Simulation summary

Crystal  System  Method  Remark  Average C-Mo bond length to the surface [Å]  Average N-Mo bond length to the surface [Å]  Average Bader charge on each molecule's largest adsorbed fragment [e]  Change in the surface-normal dipole moment per cell compared with the uninhibited surface, positive if its positive end is on the vacuum side [e Å]
clean Mo(110)  full inhibitor layer of pyrrole (bound by pyrrole → C4H4N* + ½ H2), 1.54 nm² slab cell, inhibitor loading 4.6 molecules/nm²  r²SCAN+rVV10  the full layer is unfavourable at 200 °C and 100 Pa  2.42  2.28  -0.93  1.03